Calculated properties

| Crystal | System | Functional | Remark | Quadrupole coupling C_Q of ¹⁷O [MHz] |
|---|---|---|---|---|
| low-density amorphous InGaZnO4 (4.75 g/cm³) | O atom (bonded to 2 In and 2 Zn; 3.27 Å from the defect) at an O vacancy holding one H (charge +1; as H on metal; the missing O was bonded to 3 In; nearest metals In at 2.0 Å, In at 2.2 Å, In at 2.3 Å, Ga at 3.2 Å and Zn at 3.6 Å) | HSE06 on r²SCAN geometries | such values missed their lab check; a learned potential made the glass | -3.12 |